PBEsol + transition-state theory with r2SCAN vibrations run on Mo3Si [Pm-3n], stoichiometric crystal (remark: the same calculation in r2SCAN missed its lab check on diffusion in compounds; a lower path may exist) finished: -d ln D/d(1/kBT) at 300 °C, D being the net-transport (not tracer) diffusivity of Mo = 3.48 eV, lg D of Mo at 100 °C, mass-transport diffusivity rather than tracer diffusivity, D in cm² s⁻¹ = -48.6, lg D of Mo at 300 °C, mass-transport diffusivity rather than tracer diffusivity, D in cm² s⁻¹ = -32.3, lg D of Mo at 400 °C, mass-transport diffusivity rather than tracer diffusivity, D in cm² s⁻¹ = -27.7
rev-vdW-DF2 run on surface step MoCl4* + SiI3* → MoCl3* + SiClI3* on the silicon-terminated (112) face of tetragonal MoSi2 (remark: the surface itself rearranges; further bonds break past the saddle) finished: r(Mo···Cl) of the scissile bond in the transition structure = 2.40 angstrom, transition-state Cl–Si distance for the bond being formed = 2.96 angstrom, rigid-slab imaginary frequency at the first-order saddle point, given as a positive number = 53 cm⁻¹, net atomic Bader charges summed over the adsorbate in the transition state = -1.37 e, zero-point energy contribution to the forward activation barrier = -0.02 eV
r2SCAN+rVV10 run on TiCl4 adsorbed on zinc-blende ZnS(110), with one H2S for each top Zn, a third of them split into SH and H, intact molecule, surface coverage 0.82 nm^-2 (remark: not checked against measurements) finished: adsorption energy (negative if bound) = -0.64 eV
r2SCAN+rVV10 run on bare Ru(0001) surface, methoxo(methyl)bis(methylcyclopentadienyl)hafnium adsorbed on a full inhibitor layer of acetylacetone (enol) (bound by Hacac → C5H7O2* + ½ H2; 2.5 per nm²), slab cell with a surface area of 1.57 nm² (remark: not checked against measurements) finished: adsorption energy for molecular (undissociated) adsorption, negative if favorable = -1.01 eV
HSE06 on r2SCAN+rVV10 geometries run on cobalt-doped Hf0.5Zr0.5O2, monoclinic P21/c polymorph, 6.25% cation-site substitution, 3.12% of O sites vacant as compensation, zero pressure, one Hf15Zr15Co2O62 SQS (remark: not checked against measurements) finished: shift of the highest occupied level from its position in the polar Pca2_1 phase, using anion alignment = -0.27 eV, conduction-band offset relative to the polar Pca21 phase (anion-aligned) = 0.02 eV
binary-encounter-Bethe (BEB) theory on Hartree-Fock orbitals with an ωB97M-V threshold run on gaseous InHMe2, name: hydridodimethylindium (remark: not checked against measurements) finished: total electron ionization (EI) cross-section maximum = 10.7 Å², electron energy at which the ionization cross section peaks = 73 eV
RPBE//rev-vdW-DF2 run on NH3* on Cu(111) (remark: the same calculation in rev-vdW-DF2 missed its lab check) finished: adsorption energy E_ads (negative = bound) = -0.22 eV
r2SCAN+rVV10 run on Si(100)-(2×1) slab fully F-capped at the dimers, one F per dimer atom, etch step (*Si)2(*SiF)GeF → the surface without it + GeF2(g) (GeF2 leaving, with its neighbour's F; Ge in place of the reacting Si atom), A = 1.18 nm² per surface cell (remark: this method missed its lab check on barriers; a higher saddle may lie on the way; for the first to leave a perfect terrace; the saddle covers only part of the step; the saddle may be that of another motion) finished: reaction barrier = 4.40 eV, barrier for the reverse step, starting from an intermediate = 0.36 eV, overall barrier height with desorption, max(Ej − Ei) for state j after state i = 4.91 eV
r2SCAN+rVV10 run on bare Mo(110) surface, reaction Mo(PhEt)2 → Mo(PhEt)* + PhEt* (Mo(PhEt)2 = bis(ethylbenzene)molybdenum) at a full inhibitor layer of butanethiol (bound by BuSH → C4H9S* + ½ H2; 5.9 per nm²), slab cell with a surface area of 1.54 nm² (remark: not checked against measurements; a structure isn't fully relaxed; a surface atom is drawn up, over an unknown barrier; the top may be a constrained point on the way into the layer) finished: ΔE‡ relative to the separated reactants = 9.25 eV, TS energy on the inhibited surface relative to that on the uninhibited surface, each at its best site = 12.51 eV
r2SCAN+rVV10 run on Pca2₁ HfO2 with La on 3.12% and Ta on 3.12% of the cation sites, zero pressure, one Hf30LaTaO64 SQS (remark: not checked against measurements) finished: mean optical dielectric constant = 4.76
rev-vdW-DF2 run on decomposition step of surface-bound cyclic CH2CH2CH2CH2CH to cyclic CH2CH2CH2CHCH plus adsorbed H on Si/Ti-terminated Ti5Si3(0001) (remark: the program warned about an electronic state) finished: r(C···H) of the scissile bond in the transition structure = 1.74 angstrom, rigid-slab imaginary frequency at the first-order saddle point, given as a positive number = 547 cm⁻¹, net atomic Bader charges summed over the adsorbate in the transition state = -1.09 e, zero-point energy contribution to the forward activation barrier = -0.19 eV
DFT-r2SCAN run on Ta replacing Ti at the (011) twin boundary in C54-phase TiSi2, substituting on the most open Ti site, one solute atom per 1.13 nm², with a the shortest axis and c the longest (remark: not checked against measurements) finished: segregation energy relative to a substitutional site in bulk TiSi2 (negative = favorable segregation) = 0.10 eV
r2SCAN+rVV10 run on amorphous SiO2 with 4.1 OH per 100 Å² of surface, reaction [C4H7O2]* + Mo(CO)6 → [C4H7O2]Mo(CO)5* + CO at a full inhibitor layer of butanoic acid (bound by nPrCOOH + OH* → C4H7O2* + H2O; 3.4 per nm²), less one molecule per cell,, slab cell with a surface area of 1.45 nm² (remark: an unconfirmed saddle; one patch of a glass that a learned potential made; the slab has a lower form) finished: Bader charge on the reacting O atom in the transition state = -1.25 e, Bader charge on the reacting Mo atom in the transition state = 1.47 e, Bader charge on the reacting C atom in the transition state = 1.16 e
DFT (LDA) run on ilmenite-type RbTaO3, stress-free (remark: not checked against measurements; the ilmenite-type cell's phonons weren't tested) finished: total energy with respect to the perovskite phase = 141.6 meV per formula unit
transition-state theory on rev-vdW-DF2//r2SCAN+rVV10 run on amorphous HfO2 with 6.7 OH per 100 Å² of surface, reaction C3H7Cl2Si* + H* → C3H8 + Cl2Si* at a full inhibitor layer of trichloro(propyl)silane (bound by Si(nPr)Cl3 + H* → SiC3H7Cl2* + HCl; 2.5 per nm²), slab cell with a surface area of 1.19 nm² (remark: r2SCAN+rVV10 missed its lab check on layers' densities and losses; a lower path may exist; one patch of a glass that a learned potential made; the loss may only thin the layer; with estimated vibrations) finished: log10 of the site-normalised net rate (s⁻¹) at 150 °C, parallel reactions not considered = -14.0, log10 of the site-normalised net rate (s⁻¹) at 250 °C, parallel reactions not considered = -8.9, log10 of the site-normalised net rate (s⁻¹) at 350 °C, parallel reactions not considered = -5.4, log10 of the site-normalised net rate (s⁻¹) at 450 °C, parallel reactions not considered = -2.9
DFT-r2SCAN run on In-Ga-Zn oxide (amorphous, 1:3:6 metal atomic ratio), O atom (bonded to 1 Ga and 3 Zn; 3.05 Å from the defect) at an O vacancy (charge +2; the missing O was bonded to 4 Zn; nearest metals Zn at 2.2 Å, Zn at 2.3 Å, Zn at 2.5 Å, Zn at 2.6 Å and Zn at 2.7 Å) (remark: not checked against measurements; a learned potential made the glass; without the cell's charged background, about 0.2 eV higher per unit of positive charge; with the core hole its sign may differ) finished: O 1s binding energy shift in the initial-state approximation, relative to the O mean in the pristine film = 0.53 eV, defect-induced initial-state shift in the O 1s binding energy of the same atom = 0.44 eV
B2GP-PLYP-D3(BJ)//ωB97X-D3(BJ) run on gas-phase dissociation SiMe2(NiPr2) → SiMe(NiPr2) + CH3 (remark: not checked against measurements) finished: D_0 = 2.02 eV
B2GP-PLYP-D3(BJ)//ωB97X-D3(BJ) run on electron-attachment-induced CO loss from gas-phase RhBr(CO)2 giving RhBr(CO)⁻ (remark: not checked against measurements) finished: thermodynamic threshold (T = 0 K) = -1.01 eV
DFT-PBEsol run on Fe [Im-3m, no. 229], (110) cleavage through a layer of substitutional Sb on Fe sites, Sb coverage 4.55 atoms nm⁻² or 1 per 4 primitive 1×1 cells, no net cell charge, cleavage through a 1.97 Å interlayer gap finished: tensile stress across the cleavage plane when rigidly opened by 0.25 Å = 25.9 GPa, tensile stress across the cleavage plane when rigidly opened by 0.45 Å = 32.1 GPa, tensile stress across the cleavage plane when rigidly opened by 0.51 Å = 32.4 GPa, tensile stress across the cleavage plane when rigidly opened by 0.65 Å = 31.4 GPa, tensile stress across the cleavage plane when rigidly opened by 0.9 Å = 26.4 GPa, tensile stress across the cleavage plane when rigidly opened by 1.4 Å = 15.5 GPa
CCSD(T)//ωB97X-D3(BJ) run on WOCl4 + BCl3 → W(BCl2O)Cl5 (addition, gas phase) (remark: not checked against measurements; its basis overbinds saddles with such heavy atoms, so the barrier is probably too low) finished: TS enthalpy at 298 K relative to separated reactants (singlet pathway, step 2 of 2) = 16.0 kJ mol⁻¹
harmonic transition-state theory on optB88-vdW//rev-vdW-DF2 run on the reaction COOH* → CO* + OH* on Al-terminated θ-CuAl2(001) (remark: the same calculation in rev-vdW-DF2 missed its lab check on barriers) finished: decadic logarithm of the forward rate coefficient in s⁻¹ at 200 °C = 9.3, decadic logarithm of the forward rate coefficient in s⁻¹ at 300 °C = 9.9, decadic logarithm of the forward rate coefficient in s⁻¹ at 400 °C = 10.3, log10 of the reverse rate constant in s⁻¹ at 300 °C, per site at unit coverages = 2.7
HSE06 on r2SCAN geometries run on amorphous In-Ga-Zn oxide (In:Ga:Zn = 2:1:1), Ga atom (bonded to 4 O; 3.53 Å from the defect) at interstitial H (charge +1; as a hydroxyl; nearest metals Zn at 2.2 Å, Ga at 2.4 Å, Zn at 2.4 Å, In at 2.6 Å and In at 2.8 Å) (remark: such values missed their lab check; a learned potential made the glass) finished: ⁷¹Ga QCC (C_Q) = 21.8 MHz
ωB97M-V//ωB97X-D3(BJ) run on gaseous ReO2, name: rhenium dioxide finished: Re 6s contribution to the orbital occupied by the extra electron at the optimized anion geometry = 58 %, Re 5d contribution to the orbital occupied by the extra electron at the optimized anion geometry = 36 %, root-mean-square radius of the excess electron's orbital at the optimized anion geometry = 1.7 angstrom
DD-RSH-CAM run on hexagonal CdSe, point defect B_Cd (remark: this method missed its lab check) finished: max. stable charge state q = 1 e, lowest charge state that is stable = 0.00 e
DFT-r2SCAN run on amorphous InGaZnO4 with a low mass density of 5.53 g cm⁻³, O atom (bonded to 4 In; 3.16 Å from the defect) at an O vacancy holding two H (charge 0; as two H on metals; the missing O was bonded to 2 In and 2 Zn; nearest metals In at 2.0 Å, Zn at 2.2 Å, In at 2.3 Å, Zn at 2.5 Å and Zn at 3.5 Å) (remark: such values missed their lab check; a learned potential made the glass; the sign means little, as η is near 1) finished: C_Q(¹⁷O) = -1.46 MHz, η (EFG) = 0.99
r2SCAN + Landauer transport run on the hcp Ti(0001) / hcp Ru(0001) junction, mean of 3 small samples, listed from the bottom up, matched at 13:16 surface cells, strained by up to 1.1%, each crystal's close-packed rows turned from the last one's by 14°, with about 50% of the atoms exchanged at random between the two interfacial planes (remark: this method missed its lab check on sharp joins of pure metals; the mixing is imposed, and needn't be stable; may not be converged; its magnetic state is unsure) finished: RA product = 2.35 fΩ m²
PBE0-D3(BJ) run on gas-phase reaction MoO2Cl2(NCMe) → MoO2Cl2 + MeCN, NCMe: acetonitrile (remark: this method missed its lab check) finished: bond-breaking enthalpy at 298 K = 32.4 kJ mol⁻¹, ΔS(298 K, 1 bar) for the reaction = 135 J/(mol K)
PBEsol + dilute-defect thermodynamics run on Al3Ti [I4/mmm, no. 139], point defect Al_Ti, tetragonal D0_22-ordered, space group I4/mmm (No. 139) (remark: not checked against measurements) finished: effective E_f of the defect in stoichiometric material at low T = 1.25 eV
ωB97M-V//ωB97X-D3(BJ) run on the gas-phase ligand exchange Si(CH3)3(N(CH3)2) + Si2H6 → SiH(CH3)3 + CH3N(CH3)SiH2SiH3 (remark: not checked against measurements) finished: H(products) − H(reactants) at 298 K = 16.9 kJ mol⁻¹, Gibbs free energy of reaction at 100 °C and 1 bar = 11.7 kJ mol⁻¹, Gibbs free energy of reaction at 200 °C and 1 bar = 10.5 kJ mol⁻¹, Gibbs free energy of reaction at 300 °C and 1 bar = 9.3 kJ mol⁻¹, Gibbs free energy of reaction at 400 °C and 1 bar = 8.2 kJ mol⁻¹
PBEsol (partly with r2SCAN force constants) + T-matrix and Boltzmann transport run on alpha-Al2O3 [R-3c], K on Al's site, charge -2, K relaxed off the site, no free-carrier scattering, 1e20 defects/cm³ (remark: the same calculation in r2SCAN missed its lab check on dopants that give free carriers; the defect's scattering is probably a little low) finished: κL (⊥ c, 300 K) = 27.5 W/m-K, phonon thermal conductivity parallel to the c-axis at T = 300 K = 27.5 W/m-K
DFT-r2SCAN run on SrMg [Pm-3m, no. 221], r2SCAN-optimized geometry finished: specific Sharvin conductance, (001) plane = 0.470 ×10¹⁵ S/m², specific Sharvin conductance, (110) plane = 0.536 ×10¹⁵ S/m², specific Sharvin conductance, (111) plane = 0.567 ×10¹⁵ S/m²
PW6B95-D3(BJ)//ωB97X-D3(BJ) run on protolytic ligand substitution of TiF4(g) with HN(CH3)2(g) that produces Ti(N(CH3)2)F3(g) and releases HF(g) (remark: the same calculation in ωB97M-V missed its lab check on transition metals' reaction enthalpies) finished: H(products) − H(reactants) at 298 K = 66.4 kJ mol⁻¹